DFT results

| formula | case | theory | remark | segregation energy ΔE_seg from a bulk Rh substitutional site (negative if bound) [eV] |
|---|---|---|---|---|
| Cl segregated at the Σ5 (310)[001] symmetric tilt grain boundary in fcc Rh | substituting on the most open Rh site, one solute atom per 0.91 nm² | DFT-r2SCAN | this method missed its lab check | -1.41 |